First-principles data

monoclinic HfO2 [No. 14], substitutional strontium impurity at the hafnium site adjacent to a substitutional tantalum impurity at the hafnium site, charge -2, spin 1/2, about C1 symmetry, nucleus: O with 1 Hf at 1.98 Å, 1 Ta at 2.00 Å and 1 Sr at 2.43 Å, 2.0 Å from the atom with the most spin; PBEsol on HSE06 geometries; isotropic ¹⁷O hyperfine coupling a: 5.35 MHz; axial ¹⁷O hyperfine coupling b (A∥ = a + 2b): -2.83 MHz; net spin on the atom (in its Voronoi cell): 0.040 electrons
gas-phase protolysis TaCp(CO)4 + PH3 → Ta(PH2)(CO)4 + CpH; PBE0-D3(BJ)//ωB97X-D3(BJ) (remark: the same calculation in ωB97M-V missed its lab check on activation energies; the saddle lies below the separated products); activation enthalpy at 298 K (from separated reactants, singlet path): 177.1 kJ/mol
Al(hfac)Cl2 adsorbed on Al/Cu-terminated η2-CuAl(001) (axes b < c < a), hfac: hexafluoroacetylacetonate; RPBE//rev-vdW-DF2 (remark: the same calculation in rev-vdW-DF2 missed its lab check); adsorption energy (negative if bound): -1.10 eV; formation energy (against Al(s), HCl(g), H2O(g), CH4(g), HF(g) and H2(g)): 6.60 eV
In-Ga-Zn oxide (amorphous, 2:3:1 metal atomic ratio), O atom (bonded to 1 In, 1 Ga and 1 Zn at 1.84 to 2.09 Å), non-defective cell, melt-quench realization 8; r2SCAN with semicore states (remark: such values missed their lab check; a learned potential made the glass); quadrupole coupling C_Q of ¹⁷O: 4.86 MHz
one chlorine atom introduced into the amorphous W36Si14N50 structure, without quantum tunnelling, averaged across cells; RPBE + harmonic transition-state theory on rescaled r2SCAN geometries and vibrations (remark: not checked against measurements; a cell of the glass isn't fully settled; the settled glass's own saddles weren't calculated, which makes the barrier unsure; mostly host atoms move at a saddle, so the prefactor is poor; leaves out a cell with no converged saddle; for H in metallic glasses such barriers are mostly above the measured ones; a learned potential made the glass; may be off by several orders of magnitude); log10 of the diffusivity in m²/s (25 °C): -73.0; log10 of the diffusivity in m²/s (100 °C): -59.8; log10 of the diffusivity in m²/s (400 °C): -36.3
bare Rh(111), surface Rh atom (bonded to 9 Rh, and to Cl of the adsorbate; level with the adsorbate-free surface's top heavy atom; one of 4 alike) beside intact adsorbed WCl5, coverage 1.01 per nm²; RPBE ΔSCF on r2SCAN+rVV10 geometries (remark: its lab check passed, but had no case like this; includes a rearrangement of the slab; may be in another magnetic state; at best metastable, as a reacted form is lower); core-level Rh 3d5/2 binding energy (from the Fermi level, calibrated to one measured line): 306.77 eV; core-level Rh 3d5/2 binding-energy shift (relative to the substrate's own line): -0.45 eV
cyclo[C(CF3)CHC(CF3)OSiHO]_ads → cyclo[C(CF3)CHC(CF3)OSiO]_ads + H_ads at the iridium (111) surface; RPBE//rev-vdW-DF2 (remark: not checked against measurements); reaction energy (each species adsorbed separately): -0.06 eV
gaseous AlHMe, name: hydrido(methyl)aluminium; G0W0@ωB97X-D3(BJ)//ωB97X-D3(BJ) (remark: not checked against measurements); binding energy of occupied level 7 (counted from the highest, with levels of like energy grouped): 14.2 eV; binding energy of occupied level 8 (counted from the highest, with levels of like energy grouped): 22.1 eV
In-Ga-Zn oxide (amorphous, 2:1:1 metal atomic ratio), In atom (bonded to 6 O at 2.10 to 2.32 Å), non-defective cell, melt-quench realization 8; LAK on r2SCAN geometries (remark: such values missed their lab check, which had only other elements; a learned potential made the glass); quadrupole coupling C_Q of ¹¹⁵In: 53 MHz
the reaction Ni(CO)4* → Ni(CO)3* + CO* on Si-terminated NiSi2(111) precovered with 5.2 H per nm², 1.15 nm² cell; RPBE//rev-vdW-DF2; energy of the transition state less that on the clean surface, both relative to the gas: -0.03 eV
W_Ge-doped rutile-type GeO2 (P42/mnm) at 4.17% Ge-site occupancy (1.5×10^21 cm^-3), supercell with periodic neutral dopants, lattice constants from r2SCAN for the undoped host, mmm site, no spin-orbit; r²SCAN (remark: not checked against measurements; another form is close in energy, and other methods may prefer it; one dopant per cell can't show mixed charge states; dopant states pin the Fermi level, so the carrier count is an estimate); number of free electrons per dopant: 0.04
gas-phase reaction WCl5 + SiH3OH → W(OSiH3)Cl4 + HCl, second reactant: a molecular model of a lone silanol, in its smallest model; surface modeled: silica; PBE0-D3(BJ)//ωB97X-D3(BJ) (remark: not checked against measurements; strong spin-orbit coupling is left out); reaction enthalpy at 298 K: -36.8 kJ/mol